Calculated properties

Formula; Space group; Theory; Result; lab value
BeMoO₄; I4̄, No. 82; HSE06 hybrid DFT; theoretical least direct gap 5.69 eV; -
Ba₅Sb₃H; I4/mcm, No. 140; HSE06 hybrid DFT; theoretical least direct gap 1.51 eV; -
2H delafossite AgAlO₂; -; HSE06 hybrid DFT; theoretical least direct gap 4.09 eV; -
rutile ZnF2; P42/mnm; HSE06 hybrid DFT; theoretical least direct gap 6.18 eV; band gap 7.0 eV
Ag₂HgSiSe₄; Pmn2₁, No. 31; HSE06 hybrid DFT; "theoretical least direct gap 1.01 eV; density 6.06 g/cm³; energy above competing phases -6 meV/atom"; -
CuCd₂GaSe₄; I4̄2m, No. 121; HSE06 hybrid DFT; "theoretical least direct gap 1.32 eV; theoretical band gap with spin-orbit coupling 1.23 eV"; -
MgAl₂Te₄; I4̄, No. 82; HSE06 hybrid DFT; theoretical least direct gap 3.03 eV; -
InSiSe₃; P3̄1m, No. 162; HSE06 hybrid DFT; "theoretical least direct gap 2.20 eV; density 4.53 g/cm³; energy above competing phases -8 meV/atom"; -
Ag₂CdGeTe₄; I4̄, No. 82; HSE06 hybrid DFT; theoretical least direct gap 0.79 eV; -
Rb₂Sr(SeO₄)₂; R3̄m, No. 166; HSE06 hybrid DFT; theoretical least direct gap 6.07 eV; -
SrB₂S₄; P2₁/c, No. 14; HSE06 hybrid DFT; theoretical least direct gap 3.82 eV; -
BaSn₂Br₆; P3̄1m, No. 162; HSE06 hybrid DFT; "theoretical least direct gap 3.40 eV; theoretical band gap with spin-orbit coupling 3.31 eV"; -
ordered Ga₀.₅Al₀.₅As₀.₅P₀.₅; R3m, No. 160; HSE06 hybrid DFT; theoretical least direct gap 2.18 eV; -
MgZn2S3; Cmc21; HSE06 hybrid DFT; theoretical least direct gap 3.88 eV; -
SbF₃; Ama2, No. 40; HSE06 hybrid DFT; theoretical least direct gap 6.33 eV; -
Rb₂PO₃F; Pnma, No. 62; HSE06 hybrid DFT; theoretical least direct gap 6.24 eV; -
Cs2Ca2TeO6; R-3; HSE06 hybrid DFT; theoretical least direct gap 4.48 eV; -
Ag3SbTe3; Pnma; HSE06 hybrid DFT; theoretical least direct gap 1.36 eV; -
Mg₃Se₂S; Cc, No. 9; HSE06 hybrid DFT; theoretical least direct gap 3.85 eV; -
CdGaPS; R3m, No. 160; HSE06 hybrid DFT; "theoretical least direct gap 2.13 eV; theoretical band gap with spin-orbit coupling 2.10 eV"; -
BaSi(PO₄)₂; C2/m, No. 12; HSE06 hybrid DFT; theoretical least direct gap 7.47 eV; -
CsTa(PO₄)₂; P3̄m1, No. 164; HSE06 hybrid DFT; theoretical least direct gap 4.92 eV; -
La₃Au₃Bi₄; I4̄3d, No. 220; HSE06 hybrid DFT; "theoretical least direct gap 0.77 eV; theoretical band gap with spin-orbit coupling 0.46 eV"; -
chalcopyrite BeSnAs₂; I4̄2d, No. 122; HSE06 hybrid DFT; theoretical least direct gap 1.54 eV; -